Task: estimate the r²SCAN-D4//ωB97X-D3(BJ) result for the gas-phase dissociative electron attachment e⁻ + SiCpF2 → SiCpF⁻ (rearranged) + F (remark: not checked against measurements).
Answer: thermochemical threshold energy at 0 K 4.24 eV

Task: estimate the CCSD(T)//ωB97X-D3(BJ) result for the gas-phase dissociative ionization e⁻ + InMe3(OH2) → InMe3⁺ + H2O + 2 e⁻ (remark: not checked against measurements).
Answer: thermochemical threshold energy at 0 K 8.48 eV